Calculated properties

Compound	Symmetry	Case	Method	Remark	Result
V4N	No. 221	-	PBEsol	-	mean density of states in a window of roughly ±0.4 eV centred on EF 1.159 states/eV per atom; C11 298.2 GPa; C12 218.6 GPa; C44 -11.73 GPa
YLaGeSe	No. 160	Sb substitutional on Ge, site fraction 1/7	vdW-DF3-opt2	-	mean density of states in a window of roughly ±0.4 eV centred on EF 0.244 states/eV per atom
Nb3In	P4/mmm	-	optB88-vdW	-	mean density of states in a window of roughly ±0.4 eV centred on EF 0.692 states/eV per atom
Ga2Pt4CdMg	No. 65	-	PBEsol	-	mean density of states in a window of roughly ±0.4 eV centred on EF 0.266 states/eV per atom; largest normal-mode wavenumber at the simulation cell's Brillouin-zone center 308.0 cm⁻¹
Pt14RhW	No. 123	-	HSE06	-	mean density of states in a window of roughly ±0.4 eV centred on EF 0.869 states/eV per atom
Ti2RuAl3	P63/mmc	-	HISS+SOC	-	mean density of states in a window of roughly ±0.4 eV centred on EF 0.525 states/eV per atom
Pd2AsTe	P21/c	Sn substituting for As, 1 in 8	PBEsol	-	mean density of states in a window of roughly ±0.4 eV centred on EF 0.460 states/eV per atom
IrMgSrGe2	No. 119	neutral Ge-on-Ir antisite, supercell size: 25 atoms	optB88-vdW	-	mean density of states in a window of roughly ±0.4 eV centred on EF 0.441 states/eV per atom
VZn2O4	No. 74	Cu substitutional on Zn (6-fold site), site fraction 1/8	PBEsol	doubtful: the moment doesn't fit the electron count, so bands are partly filled on this k-mesh	mean density of states in a window of roughly ±0.4 eV centred on EF 0.390 states/eV per atom; DOS spin polarization near EF 64.81 %; net spin magnetization integrated over the cell 2.852 μB; largest atomic spin magnetic moment 0.673 μB
SbP5	No. 11	-	r2SCAN	-	mean density of states in a window of roughly ±0.4 eV centred on EF 0.113 states/eV per atom
Al4Ni3Ru	No. 65	Ir substitutional on Ru, site fraction 1/4	PBEsol	-	mean density of states in a window of roughly ±0.4 eV centred on EF 0.457 states/eV per atom
NiNbGe	No. 62	-	r²SCAN+rVV10	-	mean density of states in a window of roughly ±0.4 eV centred on EF 0.584 states/eV per atom
CuNi2Pt4Co	No. 99	Mn substitutional on Ni (site 2 of 2), dopant: Mn, 25%	vdW-DF-C09	-	mean density of states in a window of roughly ±0.4 eV centred on EF 1.128 states/eV per atom; DOS spin polarization near EF -17.80 %; net spin magnetization integrated over the cell 10.53 μB; largest atomic spin magnetic moment 3.261 μB
Pd9TaMg2	No. 123	neutral Pd monovacancy (site 1 of 4), supercell size: 24 atoms	r2SCAN	-	mean density of states in a window of roughly ±0.4 eV centred on EF 0.654 states/eV per atom
AlAgY	No. 157	neutral Al self-interstitial, supercell size: 54 atoms	HSE06	-	mean density of states in a window of roughly ±0.4 eV centred on EF 0.427 states/eV per atom
In2Ag2Cu4Au	No. 12	-	GAM	-	mean density of states in a window of roughly ±0.4 eV centred on EF 0.283 states/eV per atom